NPtTa₃ (space group No. 11) | r2SCAN | mean Bader charge (Ta) 1.07 e | mean Bader charge (Pt) -1.39 e | mean Bader charge (N) -1.83 e
PaRb₃Sr₂Te₆ (space group No. 12) | r2SCAN+rVV10 | mean Bader charge (Rb) 0.78 e | mean Bader charge (Sr) 1.48 e | mean Bader charge (Pa) 1.98 e | mean Bader charge (Te) -1.21 e
NTi₃Zn₂ (space group No. 213) | r2SCAN | mean Bader charge (Ti) 1.24 e | mean Bader charge (Zn) -0.92 e | mean Bader charge (N) -1.89 e
Nb2CS MAX phase (space group P63/mmc) | r2SCAN | mean Bader charge (Nb) 1.57 e | mean Bader charge (C) -1.88 e | mean Bader charge (S) -1.25 e
Co₅Mn (space group No. 65) | r2SCAN | mean Bader charge (Mn) 0.50 e | mean Bader charge (Co) -0.10 e
B₄LuOs (space group No. 55) | r2SCAN | mean Bader charge (Lu) 1.79 e | mean Bader charge (Os) -0.11 e | mean Bader charge (B) -0.42 e
Zr4Al2S (space group C2/m) | r2SCAN | mean Bader charge (Zr) 1.06 e | mean Bader charge (Al) -1.24 e | mean Bader charge (S) -1.76 e
LaMg₄Ni₂ (space group No. 136) | r2SCAN | mean Bader charge (La) 1.14 e | mean Bader charge (Mg) 1.23 e | mean Bader charge (Ni) -3.04 e
MoRh₄ (space group No. 87) | r2SCAN | mean Bader charge (Mo) 1.00 e | mean Bader charge (Rh) -0.25 e
SrAs2O6 (space group P-31m) | r2SCAN | mean Bader charge (Sr) 1.72 e | mean Bader charge (As) 2.87 e | mean Bader charge (O) -1.24 e
IrLa₃Pd (space group No. 2) | r2SCAN | mean Bader charge (La) 1.14 e | mean Bader charge (Ir) -1.90 e | mean Bader charge (Pd) -1.51 e
Cl₅LiNaSc (space group No. 15) | r2SCAN+rVV10 | mean Bader charge (Na) 0.90 e | mean Bader charge (Li) 0.90 e | mean Bader charge (Sc) 2.03 e | mean Bader charge (Cl) -0.77 e
niobium tetratelluride (NbTe₄) (space group No. 130) | r2SCAN+rVV10 | mean Bader charge (Nb) 1.20 e | mean Bader charge (Te) -0.30 e
ordered Mg₀.₅Zn₀.₅Rh₂Al (space group No. 123) | r2SCAN | mean Bader charge (Mg) 1.61 e | mean Bader charge (Rh) -1.49 e | mean Bader charge (Zn) 0.46 e | mean Bader charge (Al) 1.94 e
Pd2TaGa (space group P4/mmm) | r2SCAN | mean Bader charge (Pd) -0.77 e | mean Bader charge (Ta) 0.99 e | mean Bader charge (Ga) 0.54 e
Cs₃F₈Ti (space group No. 63) | r2SCAN | mean Bader charge (Cs) 0.95 e | mean Bader charge (Ti) 2.54 e | mean Bader charge (F) -0.67 e
ordered CaPt₂Sn₀.₅Ge₁.₅ (space group No. 115) | r2SCAN | mean Bader charge (Ca) 1.46 e | mean Bader charge (Pt) -1.12 e | mean Bader charge (Sn) 0.66 e | mean Bader charge (Ge) 0.30 e
La5MnPb3 (space group Pbcm) | r2SCAN | mean Bader charge (La) 1.15 e | mean Bader charge (Mn) -0.59 e | mean Bader charge (Pb) -1.71 e
Mn₄Pd₁₅Ti (space group No. 123) | r2SCAN | mean Bader charge (Ti) 1.60 e | mean Bader charge (Mn) 0.97 e | mean Bader charge (Pd) -0.36 e
IrO₉P₃ (space group No. 9) | r2SCAN | mean Bader charge (Ir) 1.70 e | mean Bader charge (P) 3.90 e | mean Bader charge (O) -1.49 e
C20H10F8O4 (space group P-1) | r2SCAN+rVV10 | mean Bader charge (C) 0.45 e | mean Bader charge (H) 0.12 e | mean Bader charge (O) -1.18 e | mean Bader charge (F) -0.68 e
SrMnIn4 (space group Cmcm) | r2SCAN | mean Bader charge (Sr) 1.34 e | mean Bader charge (Mn) 0.16 e | mean Bader charge (In) -0.38 e
AuP₂Sr₂ (space group No. 12) | r2SCAN+rVV10 | mean Bader charge (Sr) 1.42 e | mean Bader charge (Au) -0.65 e | mean Bader charge (P) -1.10 e
Hf₃MoV₈ (space group No. 160) | r2SCAN | mean Bader charge (Hf) 1.01 e | mean Bader charge (V) -0.29 e | mean Bader charge (Mo) -0.71 e
CsNa2LiCl4 (space group Cmcm) | r2SCAN+rVV10 | mean Bader charge (Cs) 0.85 e | mean Bader charge (Na) 0.89 e | mean Bader charge (Li) 0.89 e | mean Bader charge (Cl) -0.88 e
Lu₅O₂₄Y₁₁ (space group No. 1) | r2SCAN | mean Bader charge (Lu) 2.18 e | mean Bader charge (Y) 2.21 e | mean Bader charge (O) -1.47 e
GeKS₃Y (space group No. 11) | r2SCAN+rVV10 | mean Bader charge (K) 0.83 e | mean Bader charge (Y) 2.01 e | mean Bader charge (Ge) 0.74 e | mean Bader charge (S) -1.20 e
Dion–Jacobson layered perovskite potassium calcium niobate (space group No. 11) | r2SCAN | mean Bader charge (K) 0.89 e | mean Bader charge (Ca) 1.63 e | mean Bader charge (Nb) 2.84 e | mean Bader charge (O) -1.27 e
In₅IrLa (space group No. 123) | r2SCAN | mean Bader charge (La) 1.25 e | mean Bader charge (Ir) -1.37 e | mean Bader charge (In) 0.02 e
Ni₂Sc₃Si₄ (space group No. 12) | r2SCAN | mean Bader charge (Sc) 1.54 e | mean Bader charge (Ni) -0.75 e | mean Bader charge (Si) -0.78 e
ordered Ba₀.₅Sr₀.₅MgGe (space group No. 99) | r2SCAN | mean Bader charge (Ba) 1.13 e | mean Bader charge (Sr) 1.33 e | mean Bader charge (Mg) 1.47 e | mean Bader charge (Ge) -2.70 e
CaInNi₅ (space group No. 166) | r2SCAN | mean Bader charge (Ca) 1.33 e | mean Bader charge (Ni) -0.32 e | mean Bader charge (In) 0.26 e